First-principles data

Crystal & Space group & System & Functional & Remark & Surface energy σ [J/m2] \\
\hline
monoclinic Sc$_{4}$Zn(20$\bar{3}$) slab & No. 12 & - & PBEsol & - & 1.3 \\
CdBeSe2 & Pna21 & (320) surface & r2SCAN+rVV10 & - & 0.5 \\
orthorhombic As$_{2}$CrFe(110) slab & No. 58 & - & r2SCAN & - & 1.0 \\
orthorhombic CaIn$_{4}$Rh(001) slab & No. 51 & - & r2SCAN & - & 0.9 \\
monoclinic AgIrNd$_{2}$(20$\bar{1}$) slab & No. 11 & - & PBEsol & - & 1.0 \\
tetragonal BeS$_{5}$Zn$_{4}$(101) slab & No. 119 & - & r2SCAN & - & 0.7 \\
La4Bi2O9 & P1 & (1-11) surface & r2SCAN & - & 0.5 \\
cubic N$_{4}$Nb$_{3}$Ti(100) slab & No. 221 & - & r2SCAN & - & 1.2 \\
monoclinic Cs$_{3}$GeTe$_{3}$(11$\bar{1}$) slab & No. 15 & - & r2SCAN & may be polar & 0.2 \\
Mg4Te3Se & P-43m & (211) surface & r2SCAN+rVV10 & - & 0.7 \\
monoclinic IrN$_{2}$(100) slab & No. 14 & - & r2SCAN & - & 1.8 \\
trigonal CuErSe$_{2}$(10$\bar{1}$2) slab & No. 156 & - & r2SCAN & - & 0.5 \\